When the reaction [C2H5S]* + Ru(tmm)(CO)3 → [C2H5S]Ru(tmm)(CO)2* + CO (Ru(tmm)(CO)3 = tricarbonyl(trimethylenemethane)ruthenium) at a full inhibitor layer of diethyl disulfide (bound by Et2S2 → 2 C2H5S*; 2.5 per nm²) on clean Ru(0001) (surface cell area 1.57 nm², p = 10 Pa) is calculated with transition-state theory on r²SCAN+rVV10 (remark: not checked against measurements; from a constrained structure, not a true saddle; the final products' energy is unknown; with estimated vibrations), the log10 of the net rate per site in s⁻¹ at 150 °C, ignoring competing reactions is -34.7, the log10 of the net rate per site in s⁻¹ at 250 °C, ignoring competing reactions is -28.3 and the log10 of the net rate per site in s⁻¹ at 350 °C, ignoring competing reactions is -24.0.

When the reaction Mo(CO)6 → Mo(CO)5* + CO at a full inhibitor layer of octylphosphonic acid (bound by OctPO3H2 + OH* → PC8H18O3* + H2O; 4.1 per nm²) on amorphous SiO2 surface with an OH density of 4.1 nm⁻² (surface cell area 1.45 nm², p = 10 Pa) is calculated with transition-state theory on optB88-vdW//r²SCAN+rVV10 (remark: not checked against measurements; from a constrained structure, not a true saddle; one patch of a glass that a learned potential made; the slab has a lower form; with estimated vibrations), the base-10 logarithm of the unimolecular rate constant from the adsorbed state in s⁻¹ at 250 °C is -48.0.

When tricarbonyl(trimethylenemethane)ruthenium adsorbed on a full inhibitor layer of butanoic acid (bound by nPrCOOH → C4H7O2* + ½ H2; 6.1 per nm²), less one molecule per cell, on bare Cu(111) (1.48 nm² cell) is calculated with transition-state theory on optB88-vdW//r²SCAN+rVV10 (remark: not checked against measurements; with estimated vibrations), the log10 k_des (k_des in s⁻¹) for desorption of the intact molecule at 150 °C is 12.4.

When the reaction [C4H9S]* + Ru(EtCp)(NC4H4) → EtCp* + [C4H9S]Ru(NC4H4) (Ru(EtCp)(NC4H4) = (ethylcyclopentadienyl)(pyrrolyl)ruthenium) at a full inhibitor layer of butanethiol (bound by BuSH → C4H9S* + ½ H2; 5.6 per nm²) on clean (100)-oriented TiN surface (A = 1.78 nm² per cell) is calculated with rev-vdW-DF2//r²SCAN+rVV10 (remark: not checked against measurements; from a constrained structure, not a true saddle; the reference layer relaxed to a lower form), the apparent barrier (transition state vs. separated reactants) is 8.40 eV.

We ran optB88-vdW//r²SCAN+rVV10 on the reaction Hf(NMe2)4 → HfC8H24N4(H)* (in which the surface's O-H bond parts, with what it took from the surface in brackets; Hf(NMe2)4 = tetrakis(dimethylamido)hafnium) at a full inhibitor layer of CF3C2H4SH (bound by CF3C2H4SH + OH* → C3H4SF3* + H2O; 3.3 per nm²) on amorphous HfO2 surface with an OH density of 6.7 nm⁻² (A = 1.19 nm² per cell) (remark: not checked against measurements; from a constrained structure, not a true saddle; one patch of a glass that a learned potential made) and found that its apparent barrier (transition state vs. separated reactants) is -0.76 eV and its activation barrier from the adsorbed state is 0.30 eV.

We ran transition-state theory on r²SCAN+rVV10 on the reaction [C4H9S]* + ZnEt2 → Et* + [C4H9S]ZnEt (ZnEt2 = diethylzinc) at a full inhibitor layer of butanethiol (bound by BuSH → C4H9S* + ½ H2; 5.9 per nm²) on clean Mo(110) (surface cell area 1.54 nm², p = 10 Pa) (remark: not checked against measurements; from a constrained structure, not a true saddle; the products lie above the transition state; the top may be a constrained point on the way into the layer; with estimated vibrations) and found that its log10 of the net rate per site in s⁻¹ at 150 °C, ignoring competing reactions is -28.0, its log10 of the net rate per site in s⁻¹ at 250 °C, ignoring competing reactions is -21.7 and its log10 of the net rate per site in s⁻¹ at 350 °C, ignoring competing reactions is -17.5.

When the reaction [C4H9S]* + Ru(tmm)(CO)3 → [C4H9S]Ru(tmm)(CO)2* + CO (Ru(tmm)(CO)3 = tricarbonyl(trimethylenemethane)ruthenium) at a full inhibitor layer of butanethiol (bound by BuSH → C4H9S* + ½ H2; 6.1 per nm²), less one molecule per cell, on clean W(110) (A = 1.48 nm² per cell) is calculated with r²SCAN+rVV10 (remark: not checked against measurements; from a constrained structure, not a true saddle; the reference layer relaxed to a lower form; the top may be a constrained point on the way into the layer), the apparent barrier (transition state vs. separated reactants) is 1.64 eV.

When tricarbonyl(trimethylenemethane)ruthenium adsorbed on adsorbate-free amorphous Al2O3 (A = 1.11 nm² per cell) is calculated with rev-vdW-DF2//r²SCAN+rVV10 (remark: this method missed its lab check on desorption; one patch of a glass that a learned potential made; the adsorbed molecule has a nearly broken bond), the adsorption energy of the intact molecule, negative when bound is -1.17 eV.

We ran transition-state theory on rev-vdW-DF2//r²SCAN+rVV10 on the reaction Si-H* + RuCp2 → Si-Ru(C5H5)* + CpH (with further changes of bonds; RuCp2 = bis(cyclopentadienyl)ruthenium) on Si0.5Ge0.5(100)-(2×1) slab with one H adsorbed on each atom of the surface dimers (surface cell area 1.22 nm², p = 10 Pa) (remark: this method missed its lab check on sticking probabilities; one random arrangement of the alloy) and found that its Arrhenius activation energy of the reaction from the adsorbed state at 250 °C is 1.64 eV, its base-10 logarithm of the unimolecular rate constant from the adsorbed state in s⁻¹ at 250 °C is -3.0, its log10(k_rev/s⁻¹) at 250 °C is 12.4 and its log10 of the probability of reaction per gas-surface collision at 250 °C is -15.2.

When the reaction Mo(PhEt)2 → C16H19Mo* + H* (by C-H scission; Mo(PhEt)2 = bis(ethylbenzene)molybdenum) on clean Co(0001) (surface cell area 1.47 nm², p = 10 Pa) is calculated with transition-state theory on optB88-vdW//r²SCAN+rVV10 (remark: r2SCAN+rVV10 missed its lab check on sticking probabilities; a higher saddle may lie on the way; a lower path may exist; a structure isn't fully relaxed; with estimated vibrations), the log10 of the probability of reaction per gas-surface collision at 250 °C is 0.0.

When the initial uptake of SiH3Cl with no inhibitor on Si0.5Ge0.5(100)-(2×1), with one H on each dimer atom versus amorphous SiO2 with 4.1 OH per nm² (precursor at 10 Pa) is calculated with transition-state theory on HSE06-D3(BJ)//r²SCAN+rVV10 (no better than guessing on published processes) (remark: r2SCAN+rVV10 missed its lab check on sticking probabilities; first steps on ideal surfaces, not a film's selectivity; one patch of a glass that a learned potential made; the slab has a lower form; this approach missed its lab check on selectivity), the log10 of the H/SiGe-to-SiO2 uptake rate ratio at 400 °C is -4.8, the log10 of the H/SiGe-to-SiO2 uptake rate ratio at 500 °C is -4.0 and the log10 of the H/SiGe-to-SiO2 uptake rate ratio at 600 °C is -3.4.